Calculated properties

Formula & Symmetry & System & Theory & Remark & Result \\
\hline
bare Ru(0001) & - & reaction AlMe2* → AlMe* + Me* (further dissociation; following AlMe3 → AlMe2* + Me*; the grafted Al is bonded to three Ru of the surface), 1.01 nm² cell & RPBE//r2SCAN+rVV10 & not checked against measurements; a higher saddle may lie on the way; a ligand had already left the adsorbed group, unlike in the equation; other bonds change too; the starting fragment isn't quite the equation's; the surface rearranged as it relaxed & activation energy for the back reaction 0.30 eV \\
amorphous In-Ga-Zn oxide (In:Ga:Zn = 5:1:3) & - & O atom (bonded to 4 In; 2.79 Å from the defect) at interstitial H (charge +1; as a hydroxyl; nearest metals In at 2.6 Å, Zn at 2.6 Å, In at 2.6 Å, In at 2.6 Å and In at 2.7 Å) & HSE06 on r2SCAN geometries & such values missed their lab check; a learned potential made the glass & C_Q (e²qQ/h) of ¹⁷O 1.85 MHz \\
bixbyite yttria & - & interstitial hydrogen (H$_\text{i}$), net charge +1 e & r2SCAN & - & Bader partial charge q on one oxygen atom lying 3.9 Å from the defect center -1.47 e; Bader partial charge q on one oxygen atom lying 4.1 Å from the defect center -1.46 e \\
amorphous InGaZnO4 & - & Ga atom (with a share of the trapped electrons; neighbours O at 1.84, 1.88 and 1.98 Å; nearest metal In at 2.65 Å; 2.17 Å from the defect) at an O vacancy holding one H (charge -1; as H on metal; the missing O was bonded to 3 In and 1 Ga; nearest metals Ga at 2.0 Å, Ga at 2.2 Å, In at 2.3 Å, In at 2.3 Å and In at 2.9 Å) & LAK ΔSCF on r2SCAN geometries & not checked against measurements; a learned potential made the glass; metals trap two of the electrons, and in HSE06 such forms are almost never as stable as charge +1; includes a lasting rearrangement of the glass; without the cell's charged background, about 0.2 eV higher per unit of positive charge & XPS chemical shift ΔE$_b$ of the Ga 2p level relative to its mean in the defect-free film -0.04 eV \\
Cu (copper) & No. 225 & Ge replacing Cu at the peak of the γ-surface path for a 1/2[1-10] displacement on (110) & RPBE on r2SCAN geometries & not checked against measurements & E$_{seg}$ at the site nearest the fault plane, negative for binding -0.218 eV \\
corundum (aluminum oxide) & - & complex of a vacant aluminum site and interstitial hydrogen (Va$_\text{Al}$–H$_\text{i}$), charge -2, atom: O with 3 Al at 1.77 to 1.85 Å, 2.0 Å from the defect & PBEsol ΔSCF on r2SCAN geometries & such values missed their lab check & binding-energy shift of the O 1s photoemission peak from its position in the defect-free material -1.93 eV \\
vapor-phase elimination of atomic F from OsF$_5$ to give OsF$_4$ & - & - & B2GP-PLYP-D3(BJ)//ωB97X-D3(BJ) & not checked against measurements; a ground state's spin is unsure & bond cleavage energy at 0 K 3.14 eV \\
CoCp(CO)2 adsorbed on α-quartz SiO2(0001) with 9.7 geminal silanols per nm² & - & intact molecule, surface coverage 0.70 nm^-2 & HSE06-D3//r2SCAN+rVV10 & the same calculation in r2SCAN+rVV10 missed its lab check & adsorbate binding energy E$_b$ (more negative = stronger binding) -0.48 eV \\
2H-WS$_2$:Ta (P63/mmc, [Ta] = 3.7×10²⁰ cm⁻³, 2% of W sites) & - & non-SOC calculation, bulk layered phase, ordered array of charge-neutral dopants, undoped lattice constants from r2SCAN+rVV10 & r2SCAN on r2SCAN+rVV10 geometries & not checked against measurements & zone-folding-corrected Fermi velocity ratio v$_F$(doped)/v$_F$(undoped band) 0.98; unfolded spectral weight at the Fermi level 87 %; relative Ta weight in the band's Fermi-surface states 3.8 %; fraction of the band on the replaced host atom prior to doping, at the Fermi surface 1.3 % \\
Sc3SnC & Pm-3m & r2SCAN structure & LAK & - & specific Sharvin conductance, (001) plane 0.405 ×10¹⁵ S/m²; specific Sharvin conductance, (110) plane 0.359 ×10¹⁵ S/m²; specific Sharvin conductance, (111) plane 0.360 ×10¹⁵ S/m² \\
reaction CH3CH2CH2CH3* → CH3CH2CH2CH2* + H* on Si-terminated ZrSi2(021) (axes c < a < b) & - & - & RPBE//rev-vdW-DF2 & not checked against measurements & ΔE$_r$ (each adsorbed species calculated separately) -0.29 eV \\
TiF$_2$* + H* → TiF* + HF* on Si-terminated C54-TiSi$_2$(111) & - & - & harmonic transition-state theory on RPBE//rev-vdW-DF2 & the saddle is only one stage's, and another may be higher; DFT didn't follow the whole path & log₁₀(k$_1$/s⁻¹), forward step, per site with θ = 1 for each adsorbed reactant, T = 200 °C -0.9; log₁₀(k$_1$/s⁻¹), forward step, per site with θ = 1 for each adsorbed reactant, T = 300 °C 1.5; log₁₀(k$_1$/s⁻¹), forward step, per site with θ = 1 for each adsorbed reactant, T = 400 °C 3.2; 300 °C reverse rate constant per site at unit coverages, log10(k/s⁻¹) 9.8 \\
fluorinated monoclinic HfO$_2$(-111) surface (18.3 F/nm²) & - & surface Hf atom (bonded to 4 F and O, and to C of the adsorbate; 0.2 Å below the adsorbate-free surface's top heavy atom) beside reacted InMe3 (split into C2H6In (on F) and CH3 (on Hf)), adsorbed at an areal density of 0.76/nm² & r2SCAN ΔSCF on r2SCAN+rVV10 geometries & its lab check passed, but had no case like this; the surface is metastable, as it has a lower form; other products may be lower; less sure for a transition metal in a compound & XPS chemical shift of Hf 4f7/2 from the substrate component 0.59 eV; initial-state contribution to the substrate-referenced hafnium 4f7/2 binding-energy shift -0.04 eV; relaxation contribution to the Hf 4f7/2 chemical shift with respect to the substrate peak 0.63 eV \\
reaction Ta(CH3)* + H* → Ta* + CH4* on N-terminated ε-TaN(10-11) & - & - & harmonic transition-state theory on RPBE//rev-vdW-DF2 & the saddle is only one stage's, and another may be higher; DFT didn't follow the whole path & log₁₀(k$_1$/s⁻¹), forward step, per site with θ = 1 for each adsorbed reactant, T = 200 °C -3.0; log₁₀(k$_1$/s⁻¹), forward step, per site with θ = 1 for each adsorbed reactant, T = 300 °C 0.0; log₁₀(k$_1$/s⁻¹), forward step, per site with θ = 1 for each adsorbed reactant, T = 400 °C 2.0; 300 °C reverse rate constant per site at unit coverages, log10(k/s⁻¹) 13.0 \\
thermal atomic layer deposition of RuSi from sequential pulses of RuF5 and then SiH4 on the Ru/Si-terminated (110) surface of CsCl-type RuSi & - & doses: 10 Pa for 2 s then 100 Pa for 10 s, with 5 s purges & a mean-field microkinetic model on RPBE//rev-vdW-DF2 (worse than guessing on published processes) & this model missed its lab check; some by-products' volatility is assumed; saturation is unsure, as dense layers rebuild the surface; self-limited growth, off the film's composition & net number of Ru atoms deposited per unit area per cycle at 200 °C 3.1 atoms/nm²; net number of Si atoms deposited per unit area per cycle at 200 °C 4.7 atoms/nm² \\
NiSi$_2$ (nickel disilicide) & No. 225 & Si-rich by 0.2 at.% & RPBE + transition-state theory with r2SCAN vibrations & the same calculation in r2SCAN missed its lab check on diffusion in compounds; which defect holds an off-stoichiometry is unsure; leaves out a mechanism that could be faster & activation energy for net-transport (not tracer) diffusion of Si at 300 °C 2.24 eV; lg D of Si at 100 °C, mass-transport diffusivity rather than tracer diffusivity, D in cm² s⁻¹ -30.3; lg D of Si at 300 °C, mass-transport diffusivity rather than tracer diffusivity, D in cm² s⁻¹ -19.8; lg D of Si at 400 °C, mass-transport diffusivity rather than tracer diffusivity, D in cm² s⁻¹ -16.9 \\
freestanding (100)-oriented brookite (Pbca) TiO$_2$ film 6 cation layers thick & - & reference cell for hkl: 9.2 × 5.4 × 5.1 Å, adsorbate loading per face: 1 NH$_3$ per 28 Å² & r2SCAN+rVV10 & not checked against measurements & specific surface energy (mean of both faces, relative to the crystal and free NH3 at 0 K) 0.49 J m⁻² \\
amorphous sp²-bonded BN & - & one He atom, at one cell's bottleneck, in a ring of 8 B and 8 N atoms, centred 2.03 Å from the nearest atom of the undisturbed glass, closest contact He to B 2.17 Å & rev-vdW-DF2 on r2SCAN+rVV10 geometries & not checked against measurements; the glass is a bond-switching model & E$_{TS}$ − E$_{gas}$ for permeation (TS: highest point of the easiest path through the glass, gas: free-gas reference state) 0.44 eV; migration barrier from the lowest-energy site to the highest saddle point on the most favorable path through the glass 0.46 eV \\
non-crystalline In–Ga–Zn oxide with [In]:[Ga]:[Zn] = 4:1:1 & - & In atom (bonded to 5 O; 3.70 Å from the defect) at an O vacancy holding one H (charge +1; as H on metal; the missing O was bonded to 3 In and 1 Zn; nearest metals Zn at 1.9 Å, In at 2.1 Å, In at 2.2 Å, In at 2.4 Å and In at 3.6 Å) & HSE06 on r2SCAN geometries & such values missed their lab check, which had only other elements; a learned potential made the glass & C_Q (e²qQ/h) of ¹¹⁵In -229 MHz \\
unsupported 8-cation-layer (110) slab cleaved from ferroelectric o-ZrO$_2$ (Pca21) & - & polar c axis, 1 NH substituting for O per face in a 37 Å² surface cell & r2SCAN+rVV10 & not checked against measurements & ECoN in cation layer 1 from the surface (mean of both sides) 5.3; ECoN in cation layer 2 from the surface (mean of both sides) 6.5; ECoN in cation layer 3 from the surface (mean of both sides) 6.9; ECoN in cation layer 4 from the surface (mean of both sides) 6.8 \\
Chevrel phase InMo$_6$S$_8$ & - & r2SCAN lattice parameters and atomic positions & PBEsol & - & average carrier speed at the Fermi level 2.32 ×10⁵ m/s \\
Rh$_3$Te$_4$ & No. 12 & r2SCAN-relaxed structure, b < c < a & r2SCAN + Boltzmann transport with a constant mean free path & this method missed its lab check & effective carrier density derived from the magnitude of the averaged Hall coefficient at 295 K 1.61 ×10²² cm⁻³; Hall mobility μ$_H$ at 295 K per nanometer of mean free path 1.84 cm²/Vs \\
C on Se's site in free-standing monolayer 2H-MoSe2 & - & - & dielectric-dependent range-separated hybrid r2SCAN & such values missed their lab check & (0/-) charge transition level above the VBM 1.58 eV; (0/-) charge transition level below the CBM 0.86 eV; absolute (0/-1) transition level (vacuum level = 0) -4.41 eV \\
the gas-phase dissociation HfCl4(py)⁺ → HfCl4⁺ + pyridine & - & py: pyridine & ωB97M-V//ωB97X-D3(BJ) & not checked against measurements & dissociation energy at 0 K 2.90 eV \\
an isolated pair of neutral As and Hf atoms & - & lowest electronic state found, the interaction energy over the bare nuclei's repulsion & scalar-relativistic r2SCAN & not checked against measurements & screening function at an interatomic distance of 0.8 Å 0.0112; screening function at an interatomic distance of 0.9 Å 0.00768 \\
clean TiN(100) slab versus an a-Si$_3$N$_4$ slab with mixed termination (4.3 NH$_2$ + 4.3 NH per nm²) & - & initial uptake of RuO4 after the inhibitor butylamine (100 Pa; a layer with a one-molecule gap in each cell wherever it stays), gas-phase precursor at a pressure of 10 Pa & transition-state theory on r2SCAN+rVV10 (no better than guessing on published processes) & this method missed its lab check on sticking probabilities; first steps on ideal surfaces, not a film's selectivity; one patch of a glass that a learned potential made; the limits are for a further step that takes 1 s or no time; the slab has a lower form; this approach missed its lab check on selectivity; uptake on Si3N4 is rough; uptake on TiN(100) is rough & lower bound of log10 of the TiN(100)-to-Si$_3$N$_4$ uptake-rate ratio at 150 °C 7.5; lower bound of log10 of the TiN(100)-to-Si$_3$N$_4$ uptake-rate ratio at 350 °C 6.4; upper limit of the common logarithm of the ratio of the uptake rate on the (100) surface of TiN to that on Si$_3$N$_4$ at 150 °C 10.4; upper limit of the common logarithm of the ratio of the uptake rate on the (100) surface of TiN to that on Si$_3$N$_4$ at 350 °C 8.4 \\
first TS in the Ga-As bond-breaking reaction of OH⁻(aq) with the GaAs model cluster Ga(OH)$_2$(H$_2$O)-AsH$_2$ & - & 2 further explicit waters, etchant at 1 mol/L, hydrolysis; at this point: Ga-O forms and Ga-As breaks & B3LYP-D4/C-PCM & - & Ga-As bond distance (bond to the leaving group) 3.365 Å; abs(ν$_{imag}$) 71 cm⁻¹; forming Ga–O bond distance 1.998 Å; attack angle relative to the bond to the leaving group 73 ° \\
gas-phase reaction AlBr3(PMe3) → AlBr3 + PMe3 & - & - & a collision-limit estimate on ωB97M-V//PBE0-D3(BJ) & not checked against measurements & upper bound on log10(k∞/s⁻¹) at 200 °C 2.0; upper bound on log10(k∞/s⁻¹) at 300 °C 5.0; upper bound on log10(k∞/s⁻¹) at 400 °C 7.0 \\
Ni(tmeda)Cl2 adsorbed on Al/Ni-terminated NiAl(110) & - & tmeda: tetramethylethylenediamine & rev-vdW-DF2 & - & adsorption zero-point energy difference, adsorbed minus free state -0.03 eV; Bader charge on the adsorbate (net) -0.66 e; adsorbate-induced work function change, one adsorbate per 1.64 nm² -1.48 eV; highest-frequency harmonic mode of the adsorbate 3055 cm⁻¹ \\
the gas-phase dissociative electron attachment e⁻ + Nb(NtBu)Br → Nb(NtBu)⁻ + Br & - & - & B2GP-PLYP-D3(BJ)//ωB97X-D3(BJ) & not checked against measurements; spin-contaminated & thermodynamic energy threshold E$_{thr}$ at 0 K 3.46 eV \\
HF$_2$⁻-induced Si–Si cleavage of SiH$_2$(OH)-SiH$_2$SiH$_3$ in water (cluster model for Si) & - & explicit solvation by 3 further H2O, 1 mol dm⁻³ etchant, by an associative mechanism & ωB97M-V/SMD//B3LYP-D4 & this method missed its lab check & gas-phase electronic component of the free-energy barrier at 25 °C -98.1 kJ mol⁻¹; solvation contribution to the Gibbs free energy of activation (implicit solvent, 25 °C) 89.9 kJ mol⁻¹; zero-point component ΔE$_{ZPE}$ of the Gibbs activation energy at 25 °C 8.7 kJ mol⁻¹; thermal enthalpy contribution to ΔG‡ at 25 °C -0.3 kJ mol⁻¹; entropic barrier −TΔS‡ at 25 °C 53.0 kJ mol⁻¹ \\
gas-phase ion-pair formation e⁻ + CuCp(NH3) → CuCp⁻ + NH3⁺ + e⁻ & - & - & ωB97M-V//ωB97X-D3(BJ) & not checked against measurements; a structure keeps a stray imaginary mode & thermodynamic energy threshold E$_{thr}$ at 0 K 10.80 eV \\